First-principles data

We ran HSE06 hybrid DFT on AgCu2Sc3Se6 in C2/m and found that its calculated band gap is 1.70 eV.
We ran r²SCAN+rVV10 on Cs2RbVTe3Se in Pmn21 and found that its volume is 40.5 Å³/atom.
When monoclinic Sc3Se4 in C2/m is calculated with r²SCAN+rVV10, the formation energy is -1.98 eV/atom.
When LiMnIr6 in Fm-3m is calculated with r2SCAN meta-GGA, the density is 18.43 g/cm³, the energy above competing phases is 117 meV/atom, the cohesive energy is 6.05 eV/atom and the states at Fermi level is 0.95 per eV per atom.
We ran r2SCAN meta-GGA on tetragonal SrDyAlO4 in I4mm and found that its volume is 11.8 Å³/atom.
We ran DFT (PBEsol) on hexagonal TbCuGeH2 in P63/mmc (remark: 4f moments left out) and found that its net magnetic moment is 0.00 μB/atom.
When tetragonal MgCu4P2 in P42/mnm (wavelength: 633, thickness: 10) is calculated with r2SCAN meta-GGA, the least plasma energy over polarisations is 2.64 eV, the ratio of the second-greatest to the greatest of the three principal plasma energies is 0.66, the reflectance at 633 nm is 42 %, the plasmonic quality −ε1/ε2 at 633 nm is 0.00, the lightness L* is 75 and the redness a* is -4.
When A15 W3Si is calculated with r2SCAN meta-GGA, the shear modulus is 153 GPa and the Young's modulus is 392 GPa.
When a (0 0 1)-oriented surface of tetragonal Bi2OSe2 in P4/nmm is calculated with r²SCAN+rVV10, the ionization energy is 5.36 eV.
We ran HSE06 hybrid DFT on Cu2Nb4O11 in P21 (temperature: 300) and found that its lattice thermal conductivity in its best direction at 300 K by the Boltzmann equation in HSE06 is 2.75 W/(m K), its mean lattice thermal conductivity with one isotope of each element at 300 K by the Boltzmann equation in HSE06 is 2.40 W/(m K), its share of the heat-carrying phonons' scattering that is by four-phonon collisions at 300 K by the Boltzmann equation in HSE06 is 9.2 %, its free path beyond which half of the heat is carried at 300 K by the Boltzmann equation in HSE06 is 16.6 nm, its lattice thermal conductivity along a at 300 K by the Boltzmann equation in HSE06 is 2.54 W/(m K) and its lattice thermal conductivity along b at 300 K by the Boltzmann equation in HSE06 is 2.28 W/(m K).
When orthorhombic silicon diselenide is calculated with the study of doping limits (r²SCAN+rVV10, against HSE06's band edges), the p-type doping limit above the valence-band top is -1.01 eV.
We ran G0W0 with spin-orbit coupling on monoclinic NH4AlGeO4 in Cc and found that its calculated band gap is 7.28 eV.